{"compound": "low-density a-InGaZnO4 (ρ = 5.53 g/cm³)", "system": "Zn atom (bonded to 5 O at 1.88 to 2.47 Å), quenched structure 3, no defects", "method": "r²SCAN with semicore states", "remark": "such values missed their lab check; a learned potential made the glass", "⁶⁷Zn NMR quadrupolar coupling parameter C_Q [MHz]": 21.5}